DFT results

Y2FeC in Immm, +1% biaxial strain in the (001) plane, other dimensions held | DFT-PBEsol | mean nearest-neighbor separation 2.123 angstrom | d_min(Fe–first shell) 1.834 angstrom | maximum distance from Fe to its first-shell neighbors 1.834 angstrom
Y4H11F in Cm, same cell size and shape as La4H11F | DFT-r2SCAN | mean nearest-neighbor separation 2.297 angstrom | average Y-site bond length (11 nearest neighbors) 2.489 angstrom
Mg4PbP2Sb2 in P4/mmm, same cell size and shape as Mg4PbP2As2 | DFT-r2SCAN | mean nearest-neighbor separation 2.609 angstrom | average distance from the Sb site to the atoms in its nearest-neighbour shell 2.943 angstrom
NbTiMoCo in P4mm, same cell size and shape as HfTiMoCo | DFT-PBEsol | mean nearest-neighbor separation 2.689 angstrom | average Nb-site bond length (14 nearest neighbors) 2.883 angstrom